Calculations on Nb2TiTa5 [Imm2] with HSE06 hybrid DFT yield a N(E) within ~0.2 eV of EF of 1.044 states/eV per atom.
Calculations on LaZnGe [P63/mmc] with optB86b-vdW yield a N(E) within ~0.2 eV of EF of 0.742 states/eV per atom.
With DFT-LDA, we obtain for AgAu4Sn [F-43m] a N(E) within ~0.2 eV of EF of 0.562 states/eV per atom.
With r2SCAN meta-GGA, we obtain for FeSi [Pm-3m] (-1.5% [001] uniaxial strain, lateral dimensions fixed) a N(E) within ~0.2 eV of EF of 0.255 states/eV per atom, an E_strain of 3.803 meV/atom and a uniaxial tensile stress (negative in compression) of -8.207 GPa.
With r2SCAN meta-GGA, we obtain for Mo6NiGa [Pm-3] a N(E) within ~0.2 eV of EF of 0.684 states/eV per atom.
With HSE06 hybrid DFT, we obtain for Y2AuCu [Pmc21] (constrained to the La2AuCu lattice) a N(E) within ~0.2 eV of EF of 0.672 states/eV per atom.
With AM05, we obtain for TaTi2SiC4 [P3m1] a N(E) within ~0.2 eV of EF of 0.294 states/eV per atom.
With DFT (PBEsol), we obtain for PdNiPtSi2 [Pmc21] ((100) in-plane biaxial strain of -1.2%) a N(E) within ~0.2 eV of EF of 0.144 states/eV per atom, an E_strain of 2.392 meV/atom and a mean in-plane normal stress in the tension-positive convention of -2.386 GPa.
Calculations on Ni2Ag2In5Bi [P3m1] (+3% biaxial strain in the (0001) plane, other dimensions held) with BEEF-vdW yield a N(E) within ~0.2 eV of EF of 0.505 states/eV per atom.
Calculations on Rh8Ag [I4/mmm] with DFT (PBEsol) yield a N(E) within ~0.2 eV of EF of 1.447 states/eV per atom.
Calculations on Hf3Zr2C4N [R3m] with DFT (PBEsol) yield a N(E) within ~0.2 eV of EF of 0.167 states/eV per atom.
With HSE06 hybrid DFT, we obtain for 4H hexagonal Ag (uniaxial [11-20] strain of -1%) a N(E) within ~0.2 eV of EF of 0.239 states/eV per atom and an average vF of 15.81 10⁵ m/s.
With DFT (PBEsol), we obtain for Mo3Sb [Pm-3n] (+3% biaxial strain in the (001) plane, other dimensions held) a N(E) within ~0.2 eV of EF of 0.752 states/eV per atom, an E_strain of 46.05 meV/atom and a mean in-plane normal stress in the tension-positive convention of 14.28 GPa.
With DFT-LDA, we obtain for D019 MoCo3 (uniaxial [1-100] strain of -1%) a N(E) within ~0.2 eV of EF of 1.035 states/eV per atom, a spin polarization around the Fermi energy of 0.78 % and a largest single-site spin moment (m_max) of 0.108 μB.
Calculations on Ta2CoZn [P4/mmm] with rMS-RPBEl yield a N(E) within ~0.2 eV of EF of 0.758 states/eV per atom and an average vF of 3.418 10⁵ m/s.
Calculations on Ti4MoAl3 [P4/mmm] with rSCAN yield a N(E) within ~0.2 eV of EF of 0.673 states/eV per atom.